Relaxed structures from a DFT study of interstitial H near the interface of amorphous HfO2 on monolayer WSe2

They can include metastable forms and reference structures, such as a clean host or a free molecule. Learned potentials proposed many of the starting structures, and made any amorphous part.

A periodic cell (H9Hf50O104Se32W16, charge +1), relaxed in HSE06+D3(BJ):
211
Lattice="13.1978 0 0 0 11.4296 0 0 0 20.1295" pbc="T T T"
Se 8.635 0.629 1.571
Se 11.942 0.639 1.615
Se 0.376 3.49 1.603
Se 3.638 3.475 1.631
Se 6.959 3.496 1.565
Se 10.306 3.489 1.573
Se 2.007 6.37 1.621
Se 5.283 6.369 1.594
Se 8.626 6.378 1.572
Se 11.936 6.358 1.588
Se 0.377 9.219 1.623
Se 7.008 9.221 1.615
Se 10.292 9.22 1.606
Se 2.001 0.628 1.656
Se 5.293 0.67 1.651
Se 3.64 9.255 1.659
W 8.634 2.55 3.205
W 6.976 5.406 3.204
W 10.28 5.4 3.218
W 5.324 8.29 3.239
W 6.992 11.129 3.248
W 2.001 2.537 3.289
W 11.921 2.544 3.258
W 5.322 2.583 3.267
W 0.356 5.399 3.254
W 3.645 5.394 3.251
W 2.015 8.267 3.287
W 8.637 8.271 3.251
W 11.926 8.252 3.259
W 0.363 11.111 3.3
W 3.656 11.133 3.315
W 10.28 11.126 3.252
Se 5.323 6.363 4.837
Se 5.36 0.679 4.926
Se 8.634 0.667 4.89
Se 11.904 0.651 4.929
Se 0.346 3.511 4.921
Se 3.65 3.505 4.918
Se 7.019 3.521 4.859
Se 10.257 3.507 4.881
Se 1.995 6.345 4.905
Se 8.623 6.342 4.863
Se 11.902 6.344 4.907
Se 0.359 9.198 4.942
Se 3.685 9.206 4.938
Se 6.982 9.223 4.901
Se 10.279 9.219 4.912
Se 2.003 0.642 4.963
H 5.881 6.564 7.01
H 2.838 5.702 7.177
O 5.442 3.452 7.275
H 8.433 7.029 7.347
H 0.365 0.364 7.555
O 3.545 6.086 7.704
O 0.113 10.88 7.745
O 0.985 2.132 7.769
O 11.017 2.475 7.834
O 6.184 6.255 7.874
O 8.355 7.72 8.013
Hf 5.984 1.736 8.077
O 2.773 9.45 8.204
O 4.024 0.998 8.265
O 7.995 1.347 8.444
O 13.111 5.069 8.46
Hf 12.709 3.202 8.601
O 1.058 7.672 8.566
Hf 5.019 4.707 8.748
O 11.919 8.622 8.893
O 10.655 6.386 8.996
O 6.029 11.208 8.962
Hf 2.414 1.926 9.088
Hf 3.042 7.574 9.063
Hf 0.664 9.65 9.113
O 3.183 3.865 9.219
O 5.043 8.667 9.171
Hf 9.92 2.005 9.335
Hf 9.974 8.246 9.305
Hf 4.073 10.539 9.277
Hf 12.703 6.717 9.502
Hf 6.724 7.504 9.452
O 8.788 3.719 9.605
O 5.82 2.873 9.699
O 9.864 11.185 9.714
O 2.11 0.023 9.839
O 8.09 9.184 9.859
Hf 7.811 11.227 9.881
O 4.415 6.378 10.085
O 0.811 2.886 10.234
O 6.569 5.371 10.219
O 11.323 3.644 10.304
O 11.682 1.323 10.36
Hf 9.921 5.175 10.563
O 1.887 6.229 10.615
O 2.28 9.067 10.631
O 8.843 7.033 10.76
O 13.05 10.559 10.938
Hf 7.288 3.355 11.023
O 8.37 1.438 11.099
Hf 2.316 4.283 11.072
O 13.181 7.972 11.143
O 3.185 2.172 11.15
O 10.514 8.971 11.218
O 4.324 10.794 11.349
Hf 11.143 11.069 11.346
O 11.581 6.067 11.354
O 6.399 7.879 11.533
O 7.096 10.5 11.707
Hf 12.6 2.592 11.807
Hf 5.311 6.093 11.882
Hf 1.686 10.96 11.85
O 8.853 4.347 12.101
Hf 1.794 7.708 12.106
Hf 8.449 8.729 12.052
O 6.288 1.922 12.313
O 3.797 4.769 12.308
Hf 4.396 1.274 12.407
O 0.8 4.197 12.377
O 3.84 7.877 12.522
O 0.765 1.237 12.646
O 6.339 4.433 12.587
Hf 11.753 7.625 12.605
Hf 5.309 9.399 12.656
O 11.303 1.123 12.862
O 9.39 10.671 12.887
Hf 7.611 0.54 13.118
O 1.393 9.45 13.191
O 11.692 3.656 13.324
O 2.947 0.191 13.356
O 0.456 6.972 13.486
O 9.822 8.129 13.545
O 5.609 11.292 13.646
O 7.178 8.894 13.668
O 12.025 9.478 13.687
O 8.59 2.246 13.835
Hf 7.928 4.269 13.934
O 3.724 2.536 13.967
O 5.314 6.404 13.984
Hf 13.146 5.024 14.082
O 11.414 6.203 14.13
O 8.102 6.269 14.085
Hf 10.55 2.321 14.285
Hf 1.88 1.57 14.434
Hf 4.371 4.452 14.381
O 2.813 5.671 14.561
Hf 10.344 9.939 14.643
O 4.862 9.069 14.681
O 0.682 3.137 14.807
O 6.332 4.147 15.136
Hf 6.696 7.539 15.107
Hf 0.413 9.407 15.115
O 7.653 11.396 15.13
O 9.63 4.245 15.213
Hf 9.786 6.543 15.22
Hf 3.572 7.383 15.216
H 4.854 1.886 15.259
O 10.116 0.515 15.499
O 1.161 11.312 15.452
Hf 5.679 10.81 15.668
O 2.205 8.753 15.777
O 5.526 1.559 15.873
O 10.004 8.474 16.032
O 11.544 2.534 16.079
O 13.157 5.188 16.088
O 11.857 10.277 16.117
O 2.325 2.068 16.444
O 5.222 6.992 16.35
O 4.227 4.013 16.487
O 7.969 6.716 16.473
O 6.712 9.206 16.499
O 13.129 7.92 16.605
Hf 8.457 0.77 16.842
O 8.08 2.767 16.912
Hf 0.272 3.279 16.866
Hf 6.182 3.416 17.022
O 4.021 11.015 17.014
O 10.311 5.864 17.095
O 2.976 6.671 17.053
Hf 11.553 0.603 17.192
Hf 10.148 3.75 17.27
Hf 1.951 0.164 17.399
O 6.659 0.111 17.607
O 0.137 1.269 17.651
Hf 12.423 6.227 17.786
Hf 1.713 8.057 17.808
Hf 10.513 9.004 17.95
O 9.034 10.547 17.864
O 10.058 1.672 17.971
Hf 3.236 3.125 18.035
O 11.947 4.138 18.098
O 6.365 5.106 18.136
Hf 4.709 6.502 18.2
O 1.47 3.836 18.292
O 1.284 9.992 18.263
Hf 8.031 6.366 18.372
Hf 7.177 9.485 18.404
O 5.245 2.43 18.536
Hf 4.899 0.407 18.666
O 2.989 1.172 18.849
O 0.809 6.675 18.836
O 6.413 7.566 18.794
O 11.412 7.59 18.83
O 8.809 8.213 18.771
O 11.644 10.601 18.752
O 8.993 4.541 18.89
O 3.629 8.134 18.929
H 12.571 10.35 18.92
O 3.659 4.953 19.128
H 2.741 5.245 19.263
H 4.129 8.865 19.328
O 5.557 10.151 19.422
H 8.54 3.926 19.475

A periodic cell (H9Hf50O104Se32W16, net moment 1 μB), relaxed in HSE06+D3(BJ):
211
Lattice="13.1978 0 0 0 11.4296 0 0 0 20.1295" pbc="T T T"
Se 2.03 0.683 1.634
Se 5.326 0.715 1.62
Se 8.671 0.695 1.562
Se 11.966 0.696 1.6
Se 0.399 3.546 1.596
Se 3.664 3.523 1.62
Se 6.987 3.545 1.553
Se 10.334 3.542 1.565
Se 2.031 6.419 1.614
Se 5.298 6.411 1.579
Se 8.657 6.431 1.551
Se 11.969 6.407 1.584
Se 0.402 9.27 1.608
Se 3.658 9.309 1.628
Se 7.016 9.295 1.58
Se 10.323 9.281 1.583
W 5.348 2.626 3.249
W 8.662 2.607 3.2
W 3.669 5.444 3.243
W 6.999 5.462 3.185
W 10.306 5.455 3.206
W 5.339 8.342 3.209
W 8.66 8.33 3.215
W 11.949 8.307 3.244
W 7.019 11.195 3.228
W 10.306 11.181 3.24
W 2.026 2.588 3.276
W 11.947 2.599 3.251
W 0.383 5.451 3.252
W 2.042 8.322 3.272
W 0.39 11.165 3.281
W 3.688 11.184 3.289
Se 7.037 3.579 4.846
Se 5.35 6.421 4.822
Se 8.644 6.408 4.837
Se 2.034 0.69 4.943
Se 5.385 0.727 4.91
Se 8.66 0.721 4.881
Se 11.933 0.701 4.916
Se 0.376 3.56 4.916
Se 3.677 3.552 4.903
Se 10.283 3.567 4.875
Se 2.024 6.403 4.895
Se 11.925 6.401 4.899
Se 0.384 9.252 4.924
Se 3.713 9.261 4.917
Se 7.003 9.277 4.864
Se 10.295 9.269 4.891
H 2.831 5.738 7.14
H 5.832 6.635 7.056
O 5.419 3.44 7.262
H 8.47 7.049 7.323
H 0.355 0.362 7.546
O 3.525 6.101 7.697
O 0.125 10.866 7.709
O 0.933 2.105 7.775
O 10.972 2.503 7.828
O 6.135 6.294 7.906
O 8.377 7.734 7.993
Hf 5.942 1.734 8.086
O 2.8 9.398 8.197
O 4.003 0.974 8.279
O 7.948 1.351 8.446
O 13.072 5.058 8.482
Hf 12.673 3.186 8.619
O 1.029 7.678 8.559
Hf 4.976 4.707 8.737
O 11.919 8.64 8.913
O 6.009 11.161 8.942
O 10.655 6.405 9.02
Hf 2.379 1.902 9.089
Hf 2.988 7.535 9.108
Hf 0.638 9.655 9.11
O 3.148 3.815 9.166
Hf 9.898 2.016 9.344
Hf 9.983 8.269 9.311
O 4.999 8.551 9.309
Hf 4.061 10.491 9.283
Hf 6.807 7.483 9.486
O 8.754 3.737 9.6
Hf 12.712 6.704 9.556
O 5.802 2.915 9.687
O 9.842 11.198 9.709
O 2.083 11.41 9.818
O 8.082 9.197 9.851
Hf 7.785 11.23 9.883
O 0.808 2.912 10.238
O 6.484 5.455 10.215
O 4.115 6.109 10.193
O 11.698 1.335 10.301
O 11.283 3.647 10.321
Hf 9.899 5.189 10.572
O 1.647 6.23 10.617
O 2.232 9.043 10.626
O 8.774 7.041 10.712
O 13.018 10.578 10.925
Hf 7.28 3.321 11.022
Hf 2.32 4.338 11.03
O 8.384 1.453 11.075
O 3.159 2.129 11.125
O 13.107 8.013 11.195
O 10.466 8.981 11.223
O 4.285 10.754 11.345
Hf 11.12 11.103 11.349
O 11.536 6.08 11.384
O 6.366 7.842 11.571
O 7.072 10.493 11.701
Hf 12.599 2.623 11.813
Hf 1.648 10.981 11.838
Hf 5.219 6.06 11.899
O 8.8 4.386 12.091
Hf 1.709 7.725 12.127
Hf 8.431 8.749 12.076
O 6.257 1.847 12.2
Hf 4.356 1.261 12.406
O 0.836 4.201 12.398
O 3.729 4.713 12.384
O 3.8 7.807 12.473
O 6.276 4.387 12.565
Hf 5.259 9.353 12.612
O 0.732 1.235 12.663
Hf 11.685 7.646 12.659
O 11.251 1.211 12.773
O 9.356 10.666 12.895
Hf 7.606 0.526 13.137
O 1.334 9.476 13.177
O 2.911 0.165 13.339
O 11.731 3.691 13.333
O 9.73 8.067 13.521
O 0.434 7.012 13.559
O 5.567 11.257 13.613
O 8.555 2.267 13.744
O 7.123 8.916 13.7
O 11.91 9.493 13.698
Hf 7.859 4.249 13.926
O 3.684 2.475 13.97
Hf 13.168 5.018 14.128
O 7.986 6.239 14.105
O 11.41 6.192 14.149
O 5.239 6.324 14.055
Hf 10.51 2.379 14.269
Hf 4.32 4.35 14.419
Hf 1.863 1.545 14.458
H 6.283 1.884 14.559
O 2.745 5.564 14.648
O 4.795 8.985 14.65
O 0.646 3.109 14.845
Hf 10.234 10.025 14.784
O 6.28 3.974 15.137
O 9.589 4.249 15.148
Hf 6.627 7.534 15.1
Hf 0.336 9.423 15.08
O 7.682 11.33 15.12
Hf 9.74 6.503 15.179
O 10.176 0.648 15.329
Hf 3.502 7.277 15.281
O 1.227 11.248 15.448
Hf 5.621 10.729 15.569
O 2.035 8.566 15.782
O 10.161 8.355 15.957
O 11.92 10.336 16.024
O 11.481 2.587 16.117
O 13.122 5.181 16.151
O 5.195 7.071 16.425
O 2.273 2.08 16.473
O 4.247 3.927 16.522
O 7.946 6.851 16.454
O 6.656 9.349 16.615
O 6.079 1.122 16.673
O 12.877 8.026 16.845
O 4.015 11.08 16.822
Hf 8.302 0.765 16.949
O 8.126 2.843 16.888
Hf 0.225 3.218 16.908
Hf 6.207 3.414 17.115
O 10.191 5.825 17.099
O 2.958 6.609 17.116
Hf 11.386 0.574 17.163
O 9.612 10.603 17.202
Hf 10.083 3.716 17.28
Hf 1.943 0.164 17.411
O 0.075 1.193 17.604
Hf 1.67 8.016 17.847
Hf 10.789 8.91 17.818
Hf 12.364 6.129 17.905
O 9.958 1.684 18.014
Hf 3.214 3.116 18.078
O 6.444 5.15 18.084
O 11.894 4.101 18.172
Hf 8.162 6.44 18.337
Hf 4.731 6.502 18.264
O 1.375 9.964 18.303
Hf 5.084 0.504 18.436
O 1.424 3.779 18.355
O 7.312 0.048 18.56
O 8.858 8.374 18.623
Hf 7.074 9.435 18.57
O 5.226 2.577 18.677
O 11.757 10.536 18.713
O 3.114 1.138 18.786
O 8.994 4.58 18.942
O 0.785 6.627 18.886
O 11.252 7.397 18.937
O 6.46 7.501 18.933
H 12.705 10.406 18.888
O 3.594 8.105 18.96
O 3.631 4.968 19.143
H 2.711 5.275 19.228
H 4.096 8.931 19.178
O 5.26 10.098 19.184
H 8.483 4.006 19.52

A periodic cell (H9Hf50O104Se32W16, charge -1), relaxed in HSE06+D3(BJ):
211
Lattice="13.1978 0 0 0 11.4296 0 0 0 20.1295" pbc="T T T"
Se 2.073 0.702 1.625
Se 5.373 0.739 1.619
Se 8.71 0.714 1.567
Se 12.004 0.712 1.597
Se 3.713 3.548 1.622
Se 0.442 3.564 1.596
Se 7.028 3.561 1.566
Se 10.369 3.56 1.569
Se 2.079 6.43 1.617
Se 5.341 6.42 1.588
Se 8.696 6.439 1.558
Se 12.016 6.415 1.599
Se 0.443 9.284 1.602
Se 3.705 9.32 1.619
Se 7.055 9.309 1.587
Se 10.364 9.294 1.585
W 8.703 2.622 3.212
W 7.04 5.477 3.199
W 10.348 5.469 3.214
W 8.703 8.343 3.218
W 11.993 8.323 3.246
W 5.381 8.355 3.211
W 7.059 11.212 3.231
W 10.347 11.195 3.242
W 2.07 2.604 3.271
W 5.39 2.641 3.259
W 11.99 2.615 3.251
W 0.431 5.465 3.26
W 3.715 5.462 3.254
W 2.086 8.34 3.265
W 0.433 11.18 3.274
W 3.733 11.199 3.278
Se 5.394 6.442 4.838
Se 8.689 6.424 4.846
Se 2.078 0.702 4.935
Se 5.421 0.736 4.911
Se 8.702 0.732 4.887
Se 11.978 0.715 4.913
Se 0.423 3.57 4.919
Se 3.717 3.564 4.907
Se 7.074 3.593 4.863
Se 10.329 3.58 4.882
Se 2.065 6.43 4.896
Se 11.971 6.418 4.904
Se 0.431 9.271 4.922
Se 3.756 9.281 4.903
Se 7.044 9.292 4.867
Se 10.339 9.284 4.893
H 2.924 5.498 7.004
H 5.923 6.492 7.083
O 5.424 3.384 7.313
H 8.465 6.988 7.362
H 0.268 0.213 7.59
O 3.548 5.908 7.606
O 0 10.728 7.747
O 0.866 2.022 7.79
O 10.898 2.474 7.886
O 3.135 9.283 7.887
O 6.163 6.187 7.967
O 8.36 7.692 8.009
Hf 5.936 1.685 8.156
O 3.994 0.92 8.259
O 7.943 1.292 8.487
O 13.032 4.967 8.453
O 1.002 7.652 8.475
Hf 12.617 3.094 8.661
Hf 4.949 4.636 8.79
Hf 3.001 7.543 8.827
O 11.838 8.543 8.872
O 5.987 11.136 9.03
Hf 2.35 1.806 9.061
O 10.59 6.296 9.058
Hf 0.476 9.57 9.225
Hf 4.05 10.399 9.244
O 3.156 3.684 9.264
O 5.095 8.503 9.298
Hf 9.835 1.984 9.42
Hf 9.94 8.17 9.36
Hf 12.684 6.619 9.508
Hf 6.793 7.458 9.515
O 2.028 11.262 9.647
O 8.713 3.725 9.703
O 5.776 2.845 9.76
O 9.829 11.192 9.794
O 8.075 9.148 9.883
Hf 7.779 11.177 9.945
O 3.971 6.125 10.106
O 11.664 1.344 10.335
O 0.794 2.864 10.259
O 6.375 5.376 10.303
O 2.333 8.92 10.323
O 11.275 3.658 10.394
O 1.418 6.152 10.623
Hf 9.875 5.145 10.693
O 8.761 6.988 10.79
O 13.052 10.667 10.94
Hf 2.204 4.381 10.993
O 13.107 8.133 11.044
O 8.341 1.431 11.114
O 3.006 1.686 11.115
Hf 7.229 3.336 11.138
O 10.456 8.954 11.232
O 11.563 6.129 11.362
O 4.22 10.666 11.363
Hf 11.123 11.084 11.428
O 6.348 7.804 11.58
Hf 1.744 11.245 11.742
Hf 5.08 6.095 11.844
O 7.07 10.432 11.759
Hf 12.569 2.646 11.858
Hf 1.717 7.784 11.947
O 8.72 4.345 12.198
Hf 8.398 8.688 12.156
O 6.272 1.875 12.293
O 3.678 4.676 12.286
O 3.747 7.821 12.335
O 0.824 4.158 12.441
Hf 4.396 1.213 12.453
Hf 11.714 7.697 12.62
Hf 5.219 9.316 12.643
O 0.728 1.283 12.718
O 11.242 1.234 12.799
O 6.161 4.41 12.758
O 9.354 10.649 12.912
O 1.433 9.594 12.964
Hf 7.63 0.501 13.167
O 2.936 0.212 13.395
O 11.735 3.728 13.376
O 0.492 7.047 13.412
O 11.936 9.607 13.526
O 9.79 8.114 13.563
O 5.594 11.273 13.616
O 8.539 2.235 13.798
O 7.047 8.773 13.769
O 3.709 2.549 13.885
O 5.088 6.461 13.916
O 8.13 6.209 14.022
Hf 7.752 4.17 14.107
O 11.483 6.249 14.128
Hf 0.012 5.067 14.169
Hf 10.494 2.406 14.293
Hf 4.48 4.4 14.365
Hf 1.935 1.678 14.459
O 2.793 5.525 14.614
O 4.562 9.086 14.596
Hf 0.468 9.684 14.782
Hf 10.276 10.014 14.821
H 6.209 2.869 14.871
O 0.653 3.172 14.892
O 9.618 4.243 15.148
Hf 6.641 7.228 15.076
O 7.691 11.252 15.099
Hf 9.803 6.485 15.179
Hf 3.398 7.303 15.238
O 10.154 0.653 15.326
O 6.409 4.998 15.43
O 1.344 11.346 15.415
Hf 5.588 10.66 15.571
O 1.765 8.489 15.706
O 12.052 10.419 15.851
O 10.278 8.328 15.978
O 11.489 2.567 16.119
O 13.084 5.208 16.216
O 4.275 3.884 16.392
O 5.104 7.163 16.381
O 2.308 2.099 16.468
O 8.037 6.891 16.473
O 6.106 1.046 16.636
O 8.133 2.824 16.739
O 6.598 9.369 16.683
O 4.006 11.073 16.844
Hf 8.31 0.721 16.892
Hf 0.214 3.229 16.94
Hf 6.224 3.469 16.927
Hf 11.399 0.528 17.13
O 10.245 5.768 17.091
O 2.872 6.664 17.082
O 9.697 10.535 17.107
O 12.673 7.953 17.214
Hf 10.08 3.686 17.273
Hf 1.978 0.183 17.419
O 0.092 1.177 17.587
Hf 1.528 7.994 17.85
Hf 10.78 8.782 17.903
O 9.938 1.638 17.974
Hf 3.263 3.14 18.019
O 6.407 5.178 18.082
Hf 12.3 6.065 18.09
O 11.874 4.005 18.23
Hf 4.704 6.548 18.217
O 1.374 9.968 18.277
Hf 5.134 0.544 18.398
O 1.455 3.759 18.359
Hf 8.115 6.433 18.354
O 7.374 0.045 18.556
O 5.281 2.632 18.552
Hf 7.031 9.447 18.601
O 11.792 10.459 18.649
O 8.802 8.384 18.66
O 3.157 1.188 18.774
H 12.752 10.333 18.772
O 8.93 4.535 18.904
O 6.409 7.506 18.949
O 3.532 8.111 18.95
O 0.791 6.575 18.989
O 3.622 4.999 19.079
O 11.04 7.218 19.1
H 2.692 5.286 19.156
H 3.999 8.942 19.186
O 5.252 10.172 19.238
H 8.37 3.96 19.434
